Computed values

## SiC (P63mc), Ni on Si's site at the Si core of the basal 90° Shockley partial, 4H polytype, Burgers vector 1/3⟨1-100⟩, line along ⟨11-20⟩, glide plane (0001), core structure: glide set, with the double-period reconstruction, one defect per 12.3 Å of line
r²SCAN results
d_min(Ni–X) in bulk, X = any neighboring atom, charge state -1: 1.97 Å
Löwdin charge of Ni in the bulk, charge state -1: 1.12 e
Hirshfeld magnetic moment of Ni in the bulk in charge state -1: 1.58 μ_B

## an extra Ni atom in hydrogenated amorphous silicon carbonitride (SiCN:H) with 39% H, charge +3, mean over cells' lowest sites
r²SCAN results
remark: this method missed its lab check; the glass is a bond-switching model; charge or spin leaves the guest in some cells
separation of the nickel atom from its closest neighbor: 1.77 Å